1. PtRhW6 [P4/mmm, tetragonal], gold substituting for platinum (Au_{Pt}), 1/4 substitution: MACE-MPA-0 (machine-learned potential) substitution energy 1.4 eV
2. Sm-type Li, gold at a substitutional site (Au_{Li}) (site 1 of 2), 1/48 substitution: PBEsol substitution energy -1.4 eV
3. Si4GeC3 [P-43m, cubic], nitrogen substituting for germanium (N_{Ge}), 1/4 substitution: PBEsol (remark: doubtful: it includes the strain energy of another functional's geometry) substitution energy -4.8 eV
4. VNbTi2O8 [P1, triclinic], lead substituting for titanium (Pb_{Ti}) (site 2 of 2), 1/6 substitution: revPBE (remark: doubtful: it includes the strain energy of another functional's geometry) substitution energy 5.5 eV
5. Ga3PAsSb [P3m1], Cd substituting for Ga (next to 1 As and 3 P), 1 in 12: revPBE (remark: doubtful: it includes the strain energy of another functional's geometry) substitution energy 0.5 eV
6. Cu [Fm-3m], Si substituting for Cu, 1 in 27: PET-OMat-S (machine-learned potential) substitution energy -0.3 eV
7. SnSi3 [P3m1, trigonal], antimony substituting for tin (Sb_{Sn}), 1/9 substitution: r2SCAN substitution energy 0.5 eV
8. Al4P3As [Amm2], Sn substituting for Al (next to 1 As and 3 P), 1 in 16: PET-OMAD-S (machine-learned potential) substitution energy 1.1 eV